Calculated properties

At the r²SCAN level, Pd5B2 (C2/c) shows a mean onsite force constant of the palladium atoms of 154 N/m and a mean onsite force constant of the boron atoms of 109 N/m.
At the r²SCAN level, Al1 C1 Zr3 (Cmcm, no. 63) shows a mean onsite force constant of the zirconium atoms of 179 N/m, a mean onsite force constant of the aluminum atoms of 107 N/m and a mean onsite force constant of the carbon atoms of 182 N/m.
According to r2SCAN+U, Zn2Fe3VO8 (C2/m) has a mean onsite force constant of the zinc atoms of 159 N/m, a mean onsite force constant of the iron atoms of 236 N/m, a mean onsite force constant of the vanadium atoms of 299 N/m and a mean onsite force constant of the oxygen atoms of 199 N/m.
At the r2SCAN+U level, Nb3 O6 Ti1 (R$\bar{3}$, no. 148) shows a mean onsite force constant of the titanium atoms of 309 N/m, a mean onsite force constant of the niobium atoms of 393 N/m and a mean onsite force constant of the oxygen atoms of 204 N/m.
According to r2SCAN+rVV10, Al1 As1 Cd1 Se1 (R3m, no. 160) has a mean onsite force constant of the cadmium atoms of 98 N/m, a mean onsite force constant of the aluminum atoms of 150 N/m, a mean onsite force constant of the arsenic atoms of 161 N/m and a mean onsite force constant of the selenium atoms of 136 N/m.
At the r2SCAN+rVV10 level, Cu1 O4 V1 (Imma, no. 74) shows a mean onsite force constant of the copper atoms of 397 N/m, a mean onsite force constant of the vanadium atoms of 526 N/m and a mean onsite force constant of the oxygen atoms of 254 N/m.
At the r2SCAN+U level, Ag1 Cr1 F6 Mg1 (P$\bar{3}$1c, no. 163) shows a mean onsite force constant of the silver atoms of 53 N/m, a mean onsite force constant of the magnesium atoms of 193 N/m, a mean onsite force constant of the chromium atoms of 466 N/m and a mean onsite force constant of the fluorine atoms of 131 N/m.
At the r²SCAN level, F3 Mo1 Na3 O3 (R3, no. 146) shows a mean onsite force constant of the sodium atoms of 59 N/m, a mean onsite force constant of the molybdenum atoms of 886 N/m, a mean onsite force constant of the oxygen atoms of 270 N/m and a mean onsite force constant of the fluorine atoms of 104 N/m.